Simulation summary

B1WC run on AgTlI2 in I4/mcm finished: calculated widest band gap in the vicinity of the Fermi level = 2.308 eV, calculated HOMO-LUMO gap = 2.308 eV
r²SCAN0 run on lead diselenide in Pnnm, orthorhombic, neutral Pb self-interstitial (Pb_i), cell size N_atoms = 24 finished: calculated widest band gap in the vicinity of the Fermi level = 1.838 eV, calculated HOMO-LUMO gap = 1.838 eV